Simulation summary

Ruthenium substituting for silicon (RuSi) in 4H-SiC (P6$_{3}$mc) (4H polytype, hexagonal (h) Si site, charge +1, 1 unpaired electron, no free-carrier scattering, 1e20 defects/cm³, averaged over directions) was studied in PBEsol (partly with r2SCAN force constants) + T-matrix and Boltzmann transport (remark: the same calculation in r2SCAN missed its lab check on dopants that give free carriers; the defect's scattering is probably a little low; leaves out scattering by the defect's spin or reorientation; rough, as its electronic state depends on the k-points; the force constants are rough; sensitive to a small gap between the defect's levels), where its k$_{L}$ (T = 200 K) equals 240 W m-1 K-1, its k$_{L}$ (T = 400 K) equals 116 W m-1 K-1 and its k$_{L}$ (T = 600 K) equals 81.0 W m-1 K-1.